DFT results

formula	space group	case	theory	remark	result
As2S3	P-1	-2.25% uniaxial strain along [100]	MACE-MPA-0+D3(BJ) (machine-learned potential)	doubtful: a label or description may not fit the structure that was computed	total energy per atom referenced to zero strain 1.361 meV per atom; axial stress under uniaxial loading (tensile positive) -0.838 GPa
WSSe	-	nanosheet, under an in-plane biaxial strain of -1.6%	DFT (PBEsol)	-	total energy per atom referenced to zero strain 8.512 meV per atom; average in-plane stress (tensile positive) -2.882 N/m